Within hybrid DFT (HSE06), F on N's site next to Mg on Ga's site in wurtzite GaN (P63mc) (charge 0, spin 1/2, about C1 symmetry, nucleus: Ga with 4 N at 1.94 to 1.95 Å, 3.14 Å from the atom with the most spin) (remark: this charge is never the stable one; the isotropic part lacks core polarization) is found to have a principal ⁶⁹Ga hyperfine value (smallest in size) of 68.1 MHz, a principal ⁶⁹Ga hyperfine value (middle in size) of 68.6 MHz and a principal ⁶⁹Ga hyperfine value (largest in size) of 78.3 MHz.